Within PBE0-D3(BJ), gaseous BHBr2 is found to have a permanent dipole moment of 0.33 D, an E_HOMO of -8.51 eV, a theoretical HOMO-LUMO separation of 6.48 eV, a zero-point vibrational energy of 36.2 kJ/mol, a molar entropy under standard conditions of pressure, 298 K of 291 J/(mol K) and an ω of the strongest IR band (harmonic) of 1037 cm-1.
Within transition-state theory on r2SCAN+rVV10, the reaction Si-O + HCl → Si-Cl + H-O of one molecule with one Si-O bond in amorphous SiO2 network (for one 1.62 Å Si–O bond chosen for its low-energy transition state, attacked Si coordinated by 4 O, leaving O by 2 Si, Si–O–Si angle 128°) (remark: not checked against measurements; a learned potential made the glass; the highest of 2 saddles; rough, as the saddle's unstable mode wasn't resolved; a higher saddle may lie on the way; no tunnelling or back reaction) is found to have a log10 of the attempt frequency in s⁻¹ at 900 °C, including the zero-point energy factor of 10.3.
Sc/F co-doped CaTiO3 perovskite (1 Sc replacing Ti and 1 F replacing O per 8 f.u.) (lowest-energy configuration found, zero stress, space group P1, pseudocubic axes with a ≤ b ≤ c) was studied in PBEsol (remark: the same calculation in r2SCAN+rVV10 missed its lab check; functionals disagree on how polar it is; the cell is polar, so this may be a frozen ferroelectric's response), where its soft-mode frequency along the a axis equals 85 cm-1, its soft TO mode frequency for E ∥ b equals 73 cm-1, its c-axis soft-mode frequency equals 85 cm-1, its soft-mode fraction of the ionic dielectric constant along a equals 0.36, its relative contribution of the soft mode to the lattice dielectric constant along b equals 0.52 and its c-axis soft-mode contribution normalized to the c-axis ionic dielectric constant equals 0.21.
An O atom (bonded to 1 In and 3 Zn; 2.68 Å from the defect) at an O vacancy (charge 0; the missing O was bonded to 3 In; nearest metals In at 1.5 Å, In at 2.1 Å, In at 2.5 Å, Zn at 2.8 Å and Zn at 3.3 Å) in amorphous In-Ga-Zn oxide (In:Ga:Zn = 4:2:3) was studied in r2SCAN (remark: not checked against measurements; a learned potential made the glass; with the core hole its sign may differ), where its O 1s XPS binding energy shift (initial-state approximation) referenced to the mean of all O sites in the defect-free film equals 0.45 eV and its initial-state O 1s core-level shift (CLS) from the same atom's binding energy in the pristine structure equals -0.07 eV.
Al_Ni-V_Ni pair in Al3Ni (No. 62) was studied in r2SCAN + transition-state theory with r2SCAN vibrations (remark: this method missed its lab check on diffusion in compounds; a lower path may exist), where its base-10 logarithm of the a-axis defect diffusivity in cm²/s at 300 °C equals -26.4.
Within r2SCAN-D4//ωB97X-D3(BJ), dissociative ionization of gaseous MoO(OH) into Mo(OH) + O⁺ + 2 e⁻ by electron impact (remark: not checked against measurements) is found to have a thermochemical threshold Eth(0 K) of 20.37 eV.
the reaction CH3NC* → CH3N* + C* on Si-terminated C49-TiSi2(021) (axes a < c < b) was studied in RPBE//rev-vdW-DF2, where its reaction barrier measured from the adsorbed reactant equals 0.84 eV.
Within CCSD(T)//ωB97X-D3(BJ), the gas-phase protolysis Co(CH2CHCH2)(CO)3 + N2H4 → Co(NH2NH)(CO)3 + CH3CHCH2 (remark: the same calculation in ωB97M-V missed its lab check on transition metals' reaction enthalpies; a large T1 diagnostic) is found to have a ΔHr(T = 298 K) of 33.8 kJ/mol.
Within HISS, hydrogen interstitial defect in amorphous In-Ga-Zn oxide of metal composition In:Ga:Zn = 5:1:6 (model 7 (162 atoms/cell), Fermi level at EC, reservoir ½H2) (remark: a learned potential made the glass; not checked against measurements; includes a lasting rearrangement of the glass) is found to have a defect formation energy at the lowest-energy site (q = -1, OH beside two trapped electrons) of -0.43 eV.
the cleavage of the Si–O bond in the Ga silicate model cluster Si(OH)3-OGa(OH)2(H2O) by aqueous HF2⁻ (plus 3 explicit H2O, etchant conc. 1 M, proceeding associatively) was studied in r2SCAN-D4/SMD//B3LYP-D4 (remark: this method missed its lab check; the change with temperature is unreliable; the metal has fewer neighbors than in many solids, so may react far more easily than its film; the metal may hold too few waters; forms with a further bridge, which can be much lower, were left out), where its log10 of the reaction rate per bond in 1/s from the Eyring equation at 80 °C with 1 M etchant equals 6.3.
the gas-phase reaction Sn(NEt2)2 → SnH(NEt2) + EtN=CHMe was studied in transition-state theory on ωB97M-V//PBE0-D3(BJ) (remark: not checked against measurements), where its log10 of the HPL rate constant k∞ in s⁻¹ at 200 °C equals -0.2, its log10 of the HPL rate constant k∞ in s⁻¹ at 300 °C equals 2.2 and its log10 of the HPL rate constant k∞ in s⁻¹ at 400 °C equals 3.9.
Within r2SCAN+rVV10 on rev-vdW-DF2 geometries, an ordered monolayer of the phosphonic acid C4H11O3P (R-PO(OH)2 → RPO3H* + ½ H2, R = butyl) on bare Ag(111) (3.97 molecules per nm², 2 per cell) (remark: not checked against measurements) is found to have a ΔE_rxn per molecule (vs uncoated surface + gas, negative if favourable) of -1.67 eV and a WF of the uncoated surface of 4.55 eV.
Within LDA, N/F-substituted BaTiO3 in the perovskite structure (1 O-site N and 1 O-site F per 8 f.u.) (most stable configuration found, fully relaxed, monoclinic Cm, pseudocubic a ≤ b ≤ c) (remark: not checked against measurements; the cell is polar, so this may be a frozen ferroelectric's response; includes local shifts around the defects) is found to have an ionic polarization calculated from formal charges of 14.3 μC/cm2.
Within PBEsol, layered hexagonal GaN alloyed with Gd (25% of the cation sublattice), flat layers imposed (no applied stress, one SQS realization with cell contents Ga36Gd12N48) (remark: not checked against measurements) is found to have a ΔE vs. wurtzite (B4) of 306.5 meV per formula unit.
Within ωB97M-V//ωB97X-D3(BJ), gaseous ZrH(NHMe)2 (name: hydridobis(methylamido)zirconium) (remark: not checked against measurements) is found to have an adiabatic ionization energy of 5.86 eV.
An ordered monolayer of the phosphonic acid C6H7O3P (R-PO(OH)2 → RPO3* + H2, R = phenyl) on pristine Mo(110) (4.77 × 10¹⁴ molecules/cm², 2 per cell) was studied in rev-vdW-DF2 (remark: this kind of calculation missed its lab check; such changes were mostly too negative), where its work function difference (coated minus uncoated) equals -2.14 eV.